Computed values

r2SCAN+rVV10 predicts that In<sub>4</sub>SbTe<sub>3</sub> (space group I4/mmm, tetragonal) has a modulus of elasticity in shear of 23.3 GPa, an elastic modulus (E) of 61.0 GPa, a ν of 0.31, a crystal density of 6.89 g/cm³, a B of 52.6 GPa and a universal anisotropy factor A<sub>U</sub> of 0.45.